First-principles data

The etch step *AsH + HCl(g) → Cl (on 1 In) + *AsH-H (HCl splitting its H-Cl bond; once the site has reacted with 1 HCl) on pristine In0.5Ga0.5As(110) (1.46 nm² cell) was studied in transition-state theory on r2SCAN+rVV10 (remark: not checked against measurements; a barrierless path may exist; the alloy is an ordered stand-in), where its log₁₀ of the barrier-crossing rate (s⁻¹ per free site) from the gas phase at 250 °C and 1 Torr equals 2.3, its log₁₀ of the barrier-crossing rate (s⁻¹ per free site) from the gas phase at 600 °C and 1 Torr equals 2.6, its log10 of the elementary-step rate constant in s⁻¹ from the adsorbed state at T = 25 °C equals -1.2, its log10 of the elementary-step rate constant in s⁻¹ from the adsorbed state at T = 250 °C equals 5.0 and its log10 of the elementary-step rate constant in s⁻¹ from the adsorbed state at T = 600 °C equals 8.3.